Simulation summary

ReSeTe, 2D sheet by PBE -> work function 4.03 eV
C, 2D sheet, +1% uniaxial strain in its plane, at right angles to a shortest lattice vector by PBE (remark: doubtful) -> work function 4.29 eV
SnTe2, 2D sheet by LDA -> work function 5.19 eV
PdBr2, sheet, on the lattice of NiBr2 by PBEsol -> work function 5.21 eV
IrRuCl6, sheet, +1% uniaxial strain along a shortest lattice vector by PW91 -> work function 5.71 eV
Hf4SSeTe6, 2D sheet, on the lattice of Mo4SSeTe6 by PBE (remark: doubtful) -> work function 4.43 eV
ordered NiSe0.5Te0.5, 2D sheet by RPBE (remark: doubtful) -> work function 4.89 eV
TiSeTe, 2D sheet by rVV10 (remark: doubtful) -> work function 5.05 eV
ZrSnSe4, sheet by PW91 -> work function 5.85 eV
NbMoSe4, 2D sheet by PBEsol -> work function 5.56 eV
GeBi2S2Te2, 2D sheet, +1.5% biaxial strain in its plane by PBE+SOC (remark: doubtful) -> work function 5.44 eV
WMo2ReS8, 2D sheet by PBEsol -> work function 4.34 eV
Sb2TaNbS8, 2D sheet by r2SCAN -> work function 5.62 eV
NbOS, 2D sheet by PBEsol (remark: doubtful) -> work function 6.01 eV
TiSTe, 2D sheet, -1% biaxial strain in its plane by PBE (remark: doubtful) -> work function 5.10 eV
Ta3SnS8, 2D sheet, on the lattice of Ti3SnS8 by PBEsol -> work function 5.16 eV
NbSnTe4, sheet by LDA -> work function 5.26 eV
NiPS3, 2D sheet, +4.5% biaxial strain in its plane by LDA (remark: doubtful) -> work function 5.43 eV
NbSe2, 2D sheet, +0.75% biaxial strain in its plane by LDA -> work function 5.90 eV
NbWS4, sheet, +2% uniaxial strain in its plane, at right angles to a shortest lattice vector by PBEsol -> work function 5.98 eV
PbSnGeTe4, sheet by HSE06 (remark: doubtful: this k-mesh is coarse for a metal) -> work function 5.41 eV
WS2, 2D sheet, +3% uniaxial strain along a shortest lattice vector by PBE -> work function 5.74 eV
TiPBr, sheet by optB88-vdW -> work function 5.52 eV
ZrSnS2Se2, sheet, -2% uniaxial strain along a shortest lattice vector by optB88-vdW (remark: doubtful) -> work function 5.98 eV
WMoReS6, sheet, +1.2% uniaxial strain in its plane, at right angles to a shortest lattice vector by PBEsol -> work function 4.25 eV
TaVNb2S8, 2D sheet, +1.2% biaxial strain in its plane by WC -> work function 5.54 eV
SnGeS2TeSe, 2D sheet, +3% uniaxial strain in its plane, at right angles to a shortest lattice vector by PBE -> work function 5.27 eV
TiSnS2Se2, 2D sheet by r2SCAN (remark: doubtful) -> work function 5.98 eV
MnFeSSe, sheet, -1.2% uniaxial strain in its plane, at right angles to a shortest lattice vector by LDA (remark: doubtful) -> work function 4.66 eV
WVSe2Te2, sheet, +1.5% uniaxial strain along a shortest lattice vector by r2SCAN+rVV10 (remark: doubtful) -> work function 4.84 eV
TaMo3Se8, 2D sheet by r2SCAN+rVV10 -> work function 5.50 eV
Cd2SnGeS4, 2D sheet by PBE (remark: doubtful) -> work function 3.97 eV